DFT results

r2SCAN+D3(BJ)+SOC predicts that a (110)-oriented tetragonal PdRh₂Zn₃ surface in No. 123 (film 8.4 angstroms in thickness) (remark: doubtful: it includes the strain energy of another functional's geometry) has an E_surf of 2.20 J/m^2.
r²SCAN gives a neutral P vacancy in Al4PSb3 in R3m (32-atom cell) an average displacement of first-nearest-neighbor atoms away from the defect site of -0.073 Å and a displacement d_max of the most displaced host atom of 0.798 Å.
BLYP gives neutral Hᵢ in tetragonal Al₅Ir in No. 140 (Ir-rich case, periodic cell with 24 atoms) (remark: doubtful: it includes the strain energy of another functional's geometry) a formation energy E_f of 0.24 eV.
Measurements on GeTe2 (phase not stated) find an optical gap of 0.84 eV (film, annealed at 80 °C, partly crystallised, Tauc plot). HSE predicts that tetragonal GeTe₂ in No. 122 has a computed largest eigenvalue gap in the neighborhood of the Fermi level of 0.377 eV and a computed HOMO-LUMO energy gap ΔEHL of 0.377 eV.
r2SCAN+SOC predicts that the (11-20) surface of TaWCN in P-6m2 (7.3 Å film) has an average DOS within approximately ±0.2 eV of the Fermi level of 0.493 states/eV per atom.
r2SCAN+rVV10 predicts that monoclinic Ba₂Li₂S₅Zr in No. 12 has an average volume per atom of 23.1 A^3/atom.
HSE predicts that Mg_Sn (4-fold site) in tetragonal Ba₂BiPd₄Sn₃ in No. 115 (1 of 9 replaced) has an average DOS within approximately ±0.4 eV of the Fermi level of 0.397 states/eV per atom.
vdW-DF3-opt1 gives neutral Sc_Sn (site 1 of 2) in tetragonal Pt₁₂ScSn₃ in No. 123 (cell size N_atoms = 32) an average DOS within approximately ±0.4 eV of the Fermi level of 0.492 states/eV per atom.